Calculated properties

clean (111) surface of bixbyite In2O3, reaction In* + 2 Zn(CH3)2(g) → [2 Zn in In's place, with 1 CH3 adsorbed]* + In(CH3)3(g) at a top In atom (originally bonded to 5 O), 1.78 nm² supercell / HSE06-D3(BJ)//r2SCAN+rVV10 (remark: not checked against measurements; a state may be metastable) / reaction energy of the conversion -0.51 eV
zinc-blende SiGe [F-43m], Re on Si's site, an ordered alloy, charge -1, atom: Si with 4 Ge at 2.40 to 2.41 Å, 3.9 Å from the defect / r2SCAN ΔSCF (remark: such values missed their lab check; one k-point can split like atoms by about 0.3 eV; the frozen core may make Si's shifts 10 to 20% too large) / ΔEB(Si 2p) relative to the perfect crystal -0.38 eV / initial-state contribution to the Si 2p core-level shift relative to the perfect crystal -0.33 eV / final-state contribution to the Si 2p core-level shift relative to the perfect crystal -0.05 eV
acac_ad + CH3OH_ad → Hacac_ad + CH3O_ad on the (0001) surface of Ru, Hacac: acetylacetone (enol), acac: acetylacetonate / RPBE//rev-vdW-DF2 / reaction barrier referenced to the separately adsorbed reactants 0.38 eV
gas-phase reaction CaI2 → CaI + I / PBE0-D3(BJ) (remark: not checked against measurements) / bond-breaking enthalpy at 298 K 349.6 kJ mol⁻¹ / entropy change of the reaction at 298 K and 1 bar 123 J/(mol K)
a-HfO2 with a surface OH coverage of 6.7 per nm², reaction [C5H13O2Si]* + Ru(tmm)(CO)3 → [C5H13O2Si]Ru(tmm)(CO)2* + CO (Ru(tmm)(CO)3 = tricarbonyl(trimethylenemethane)ruthenium) at a full inhibitor layer of trimethoxy(propyl)silane (bound by Si(nPr)(OMe)3 + H* → SiC5H13O2* + CH4O; 2.5 per nm²), less one molecule per cell,, 1.19 nm² surface unit cell, gas-phase pressure of 10 Pa / transition-state theory on optB88-vdW//r2SCAN+rVV10 (remark: not checked against measurements; an unconfirmed saddle; one patch of a glass that a learned potential made; with estimated vibrations) / log10 of the net rate per site in s⁻¹ at 150 °C, ignoring competing reactions -12.8 / log10 of the net rate per site in s⁻¹ at 250 °C, ignoring competing reactions -10.7 / log10 of the net rate per site in s⁻¹ at 350 °C, ignoring competing reactions -9.2
indium gallium zinc oxide (ZnInGaO4) [R3m], substitutional Au impurity at the In site (Au(In)), ordered structure, +2 charge state, defect concentration 1×10²⁰ cm⁻³, 300 K, RTA, electron-phonon scattering neglected / r2SCAN + T-matrix and Boltzmann transport (remark: this method missed its lab check on dopants that give free carriers; the defect's scattering is probably a little low; the change in the bonds probably reaches beyond the atoms calculated; the real, disordered material conducts heat much less well) / frequency up to which the spectral thermal conductivity integrates to 50% of κ_lat 1.5 THz / phonon mean free path at 50% cumulative thermal conductivity 240 nm
amorphous SiO2 slab terminated by 4.1 F per nm², tricarbonyl(trimethylenemethane)ruthenium adsorbed, surface cell area 1.45 nm² / transition-state theory on ωB97M-V//r2SCAN+rVV10 (remark: not checked against measurements; one patch of a glass that a learned potential made; the slab has a lower form) / molecular desorption activation energy from the local Arrhenius slope at 250 °C 0.62 eV / log10 k_des (k_des in s⁻¹) for desorption of the intact molecule at 150 °C 9.8 / log10 k_des (k_des in s⁻¹) for desorption of the intact molecule at 250 °C 11.3 / log10 k_des (k_des in s⁻¹) for desorption of the intact molecule at 350 °C 12.2 / log10 k_des (k_des in s⁻¹) for desorption of the intact molecule at 450 °C 12.9
one Cl atom replacing one O atom in amorphous Ga-Zn oxide (Ga:Zn atomic ratio 1:5), on the site of a host O formerly bound to Zn (1.82 Å), Zn (2.05 Å), Zn (2.12 Å) and Zn (2.18 Å) / HISS (remark: a learned potential made the glass; not checked against measurements; one site in one model) / trap depth Ec − Et (1+/1−) -0.01 eV
H-terminated Si(110) (one H per surface Si atom), etch step (*Si)(*SiH)2Si(OH) + H2O(g) + H2O(g) → (*SiH)2Si(OH)2 + *SiH + H2O(g) (H2O breaking the Si-Si back bond, with a second H2O as the proton's relay), cell area 1.25 nm² / HSE06-D3(BJ)//r2SCAN+rVV10 (remark: its k-points omit Γ, so the gap may be too wide) / calculated band gap of the thin slab before the reaction step, including surface states 2.51 eV / E_HOMO (slab, before reaction, vs. vacuum) -5.63 eV / slab LUMO energy vs. vacuum before the reaction step -3.12 eV / calculated electronic band gap of the thin slab model at the end of the step, including surface states, with any evolved gas removed 2.55 eV / vacuum-aligned highest occupied level of the product slab, free of gaseous products -5.52 eV / vacuum-referenced energy of the slab's lowest unoccupied state after reaction and desorption of any volatile product -2.97 eV
a-InGaZnO (In:Ga:Zn = 2:1:1), O atom (bonded to 2 In and 1 Zn; 3.70 Å from the defect) at an O vacancy holding two H (charge +2; as one H on metal and a hydroxyl; the missing O was bonded to 3 In and 1 Zn; nearest metals Zn at 1.8 Å, In at 2.1 Å, In at 2.4 Å, In at 2.4 Å and Ga at 3.8 Å) / LAK on r2SCAN geometries (remark: such values missed their lab check; a learned potential made the glass) / ¹⁷O quadrupole coupling C_Q (eQV_zz/h) 2.59 MHz
(11-20) TB in MoP (WC structure) / PBEsol + Landauer transport (remark: the same calculation in r2SCAN missed its lab check on pure metals' clean boundaries) / specific resistance 5.82 fΩ m² / mean electron reflectance 78.3 % / conductance per area from the Landauer formula 0.1346 ×10¹⁵ S/m²
free-standing (001) slab of polar orthorhombic (Pca21) ZrO2 with 6 cation layers, polar along c, added OH⁻/H⁺ ion pairs at 1 per 27 Å² cell, anion on the positive face and cation on the negative / one-shot HSE06 on r2SCAN+rVV10 orbitals and geometries (remark: not checked against measurements; sensitive to the arrangement of H; the k-mesh can miss a band edge) / electron affinity from the bulk CBM at the positive polar surface 1.92 eV / depth of the bulk conduction band minimum below the vacuum level of the negative polar face 1.94 eV
aqueous cleavage of the Si-N bond of Si(OPO(OH)2)(OH)2-NHSiH3 (a cluster model of nitride in phosphoric acid) by HF, associative attack at 1 molar etchant, with 3 more water molecules included explicitly / r2SCAN-D4/SMD//B3LYP-D4 (remark: this method missed its lab check; the change with temperature is unreliable; ωB97M-V's Si-N barriers are far below those from measured etch rates) / decadic logarithm of the Eyring–Polanyi rate per bond in s⁻¹ at 80 °C with etchant at 1 mol dm⁻³ 8.3
a free-standing (001) film of 7 cation layers cut from polar orthorhombic (Pca21) Hf0.5Zr0.5O2, polar axis c, Hf and Zr in alternate planes, bare, faces named by its polarization as cut / r2SCAN+rVV10 (remark: not checked against measurements; the film left that phase as it relaxed, and what it became depends on the search) / ⟨q_Bader⟩ of cations in cation layer 1 (numbered from the surface that P points to) 2.59 e / ⟨q_Bader⟩ of cations in cation layer 2 (numbered from the surface that P points to) 2.65 e / ⟨q_Bader⟩ of cations in cation layer 3 (numbered from the surface that P points to) 2.65 e / ⟨q_Bader⟩ of cations in cation layer 4 (numbered from the surface that P points to) 2.66 e / ⟨q_Bader⟩ of cations in cation layer 5 (numbered from the surface that P points to) 2.66 e / ⟨q_Bader⟩ of cations in cation layer 6 (numbered from the surface that P points to) 2.66 e
gas-phase reaction MoO2(Me-amd)2 + H2 → MoO2H(Me-amd) + HMe-amd, Me-amd: N,N'-dimethylacetamidinato / PBE0-D3(BJ) (remark: not checked against measurements) / one-step activation enthalpy at 298 K relative to the separated reactants 100.6 kJ mol⁻¹ / activation entropy ΔS‡ at 298 K and 1 bar, elementary step, referenced to the isolated reactants -133 J/(mol K)
Mo(C6H6)2 adsorbed on Mo(110), with half a layer of O in threefold hollows (2×1), coverage 0.89 per nm², intact / rev-vdW-DF2 (remark: not checked against measurements; at best metastable, as a reacted form is lower in r2SCAN+rVV10) / E_ads (negative for stable adsorption) -1.17 eV
a-Ga2O3, O atom (bonded to 3 Ga at 1.82 to 1.91 Å), no defects, quench #1 / r2SCAN with semicore states (remark: such values missed their lab check; a learned potential made the glass) / ¹⁷O quadrupole coupling C_Q (eQV_zz/h) 6.21 MHz
dissociative electron capture by gaseous RhFCl to give RhF⁻ and atomic chlorine / r2SCAN-D4//ωB97X-D3(BJ) (remark: not checked against measurements; a ground state's spin is unsure; an electronic state is unsure) / reaction threshold energy from thermochemistry at 0 K 2.33 eV
TiN(100) (clean surface), reaction SiMe3Cl → C3H8ClSi* + H* (by C-H scission, with the H going to the surface's N; SiMe3Cl = chlorotrimethylsilane), surface cell area 1.16 nm² / rev-vdW-DF2//r2SCAN+rVV10 (remark: not checked against measurements; its electronic state is in doubt) / energy of the adsorbed products relative to the separated reactants 0.26 eV
Si(CH3)3(OC(CH3)(CHC(CH3)(O))) on Ir(111) / optB88-vdW//rev-vdW-DF2 (remark: the same calculation in rev-vdW-DF2 missed its lab check) / adsorption energy (negative values indicate binding) -2.25 eV / E_form using CH4, H2O, SiH4 and H2 gases as references 3.28 eV
a-InGaZnO (In:Ga:Zn = 2:3:1), O atom (bonded to 3 Ga; 2.94 Å from the defect) at interstitial H (charge -1; as H on metal; nearest metals Ga at 1.5 Å, Ga at 1.9 Å, Ga at 3.1 Å, Ga at 3.6 Å and In at 3.8 Å) / HSE06 on r2SCAN geometries (remark: such values missed their lab check; a learned potential made the glass; usually not the lowest form at this charge; includes a lasting rearrangement of the glass) / ¹⁷O quadrupole coupling C_Q (eQV_zz/h) 7.07 MHz
Sc-doped rocksalt GaN with 29.2% of the cation sites substituted, fully relaxed, single Ga34Sc14N48 SQS / LDA / a-axis length 4.265 angstrom
hydroxylated α-Al2O3(0001) surface with 15.3 bridging OH groups per nm², surface O atom (bonded to H and 2 Al, and to B of the adsorbate; donating 2 H bonds to O; 0.2 Å above the adsorbate-free surface's top heavy atom) beside intact adsorbed BF3, 0.73 nm⁻² coverage / r2SCAN on r2SCAN+rVV10 geometries / Bader atomic charge q(O) in the electronic ground state -1.55 e / final-state partial charge on O from Bader analysis, including the charge of the core hole -0.95 e
SiHI_ads → SiI_ads + H_ads step on the Ru/Si-terminated surface of CsCl-type RuSi(110) / rev-vdW-DF2 (remark: not checked against measurements) / reaction energy for separately adsorbed reactants and products 0.00 eV
gas-phase reaction Ba(OEt)2 → Ba(OEt) + OEt / PBE0-D3(BJ) / Ba-L bond length in the reactant (L = leaving ligand, bound through O) 2.253 angstrom / overall Wiberg-Mayer bond order between the leaving ligand and the rest of the complex 0.33 / reciprocal of the compliance constant of the bond that breaks 175 N/m / net charge on the dissociating ligand in the undissociated reactant from Bader analysis -0.79 e / electronic dissociation energy with fragments kept at their geometries in the reactant 383 kJ mol⁻¹
dissociation of adsorbed Si2H6 into 2 adsorbed SiH3 on the Si-terminated NbSi2(10-12) surface / harmonic transition-state theory on rev-vdW-DF2 (remark: this method missed its lab check on barriers; it probably has a faster way to split; the saddle is mainly another motion than the bond's breaking) / log10 of the forward rate coefficient in s⁻¹ at 200 °C 10.1 / log10 of the forward rate coefficient in s⁻¹ at 300 °C 10.5 / log10 of the forward rate coefficient in s⁻¹ at 400 °C 10.8 / log10 of the site-normalized backward rate constant in s⁻¹ at unit coverages, 300 °C 3.3 / log10 of the reaction probability per gas-surface collision at 300 °C 0.0
hydroxylated w-ZnO(0001) with 5.6 bridging OH nm⁻², reaction O-H* + Hf(NMe2)4 → O-Hf(NMe2)3* + HNMe2 (Hf(NMe2)4 = tetrakis(dimethylamido)hafnium), surface cell area 1.08 nm² / optB88-vdW//r2SCAN+rVV10 (remark: not checked against measurements; the polar slab has an unscreened field) / energy of the adsorbed products relative to the separated reactants -3.60 eV / reaction energy from the separated reactants to the separated products -2.69 eV / E(separated products) − E(separated reactants), with the surface annealed -3.37 eV / desorption energy of the gaseous by-product 0.91 eV
an extra Na atom in amorphous W2C, relaxed from the largest voids, mean over sites / r2SCAN (remark: this method missed its lab check; a learned potential made the glass; the glass settled further at some sites; single hops understate the barrier to diffusion) / minimum single-hop barrier 2.18 eV / E_sol(TS) of the lowest-barrier hop, ref. bulk Na 4.58 eV
CHCl + O channel of gas-phase HCOCl dissociation / r2SCAN-D4//ωB97X-D3(BJ) (remark: not checked against measurements; a ground state's spin is unsure) / D_0 7.78 eV
reaction Ti(CH3CH(CH3)O)2* → Ti(CH3CH(CH3)O)(CH3C(CH3)O)* + H* on Si-terminated C54-TiSi2(111) / harmonic transition-state theory on RPBE//rev-vdW-DF2 (remark: the barrier may be too low, as DFT didn't follow the whole path) / log10 of the forward rate coefficient in s⁻¹ at 200 °C 1.3 / log10 of the forward rate coefficient in s⁻¹ at 300 °C 3.4 / log10 of the forward rate coefficient in s⁻¹ at 400 °C 5.0 / log10 of the site-normalized backward rate constant in s⁻¹ at unit coverages, 300 °C 6.2
isolated neutral P–Mn atom pair, zero of energy at infinitely separated atoms, lowest electronic state obtained / scalar-relativistic Hartree-Fock (remark: not checked against measurements) / interaction energy ΔE_int at 0.2 Å 7234.8 eV / interaction energy ΔE_int at 0.25 Å 4638.9 eV / interaction energy ΔE_int at 0.3 Å 3043.9 eV / interaction energy ΔE_int at 0.35 Å 2062.6 eV / interaction energy ΔE_int at 0.4 Å 1451.7 eV / interaction energy ΔE_int at 0.45 Å 1053.6 eV
gas-phase dissociative electron attachment e⁻ + SiF3(SMe) → SiF2(SMe) + F⁻ / ωB97M-V//ωB97X-D3(BJ) (remark: not checked against measurements) / reaction threshold energy from thermochemistry at 0 K 3.54 eV